The recoil ejection of CuCl from the surface of copper (111) (clean starting surface, added chlorine coverage 4.6 nm⁻²) (kick along the outward normal to the group CuCl as a whole with ligands that it shared with its neighbours, which has 9 Cu-Cu and 2 Cl-Cu bonds to the surface and whose Cu lies 1.82 Å below the highest atom, 0.66 nm² cell at 0 K, one trajectory after a recoil of 5.135 eV) was studied in r2SCAN molecular dynamics, where its force pulling the CuCl back (at 16.71 fs) equals 1.65 eV/Å, its force pulling the CuCl back (at 34.4 fs) equals 1.69 eV/Å, its force pulling the CuCl back (at 56.17 fs) equals 1.61 eV/Å, its force pulling the CuCl back (at 79.01 fs) equals 1.45 eV/Å, its force pulling the CuCl back (at 106.93 fs) equals 1.27 eV/Å and its force pulling the CuCl back (at 142.66 fs) equals 0.79 eV/Å.